Q: What does r2SCAN give for Al6SbSi4 (space group #167)?
A: The integrated solar absorptance A_sol of an optically flat surface is 18 %, the plasmonic figure of merit −ε′/ε″ at 350 nm is 1.61, the reflectivity at 350 nm is 79 %, the visible light transmittance of a film 10 nm thick is 8 %, the variation of reflectance R with polarisation at 350 nm is 3 points and the intermediate-to-maximum principal plasma frequency ratio is 0.99.

Task: estimate the PBEsol result for AsSr (space group #189) (wavelength: 633, thickness: 10).
Answer: integrated solar absorptance A_sol of an optically flat surface 66 %, visible light transmittance of a film 10 nm thick 35 %, spectral width of the hyperbolic region 0.00 eV and variation of reflectance R with polarisation at 633 nm 25 points

Q: What does r2SCAN+rVV10 give for Zr2CH2 (space group #164)?
A: The integrated solar absorptance A_sol of an optically flat surface is 47 %, the plasmonic figure of merit −ε′/ε″ at 1550 nm is 0.15, the reflectivity at 1550 nm is 59 % and the variation of reflectance R with polarisation at 1550 nm is 8 points.